{"formula": "Cs2AsF5", "sg": "I4mm", "case": "(100) facet, 16.5 Å thick", "xc": "PBEsol", "theoretical direct band gap [eV]": 4.588}
{"formula": "BaPt4Si4", "sg": "I4/m", "case": "(001) facet, 4.6 Å thick", "xc": "MACE-MPA-0 (machine-learned potential)", "surface energy per unit area [J m-2]": 0.89}